Simulation summary

Task: estimate the r²SCAN result for trigonal PdAu$_{2}$Cu$_{9}$ (#164).
Answer: energy of formation -0.07 eV/atom

Q: What does MS-B86bl give for tetragonal LuInV$_{2}$O$_{8}$ (#119)?
A: The energy of formation is -2.35 eV/atom.